an extra Ag atom in amorphous Si4O5N2, charge -1, Fermi level at mid-gap, mean over cells' lowest sites / DD-PBE0 on r2SCAN geometries (remark: not checked against measurements; a learned potential made the glass) / solution energy with a gas-phase Ag atom as reference 0.21 eV
cubic Ni3Si in Pm-3m, No. 221, point defect Mo_Ni, chemical-potential range limited by precipitation of the pure elements or by vacancies forming spontaneously, without other compounds as competing phases / RPBE on r2SCAN geometries (remark: not checked against measurements) / dissolution energy of Mo from bulk Mo (Ni-rich) 1.48 eV / dissolution energy of Mo from bulk Mo (Si-rich) 0.92 eV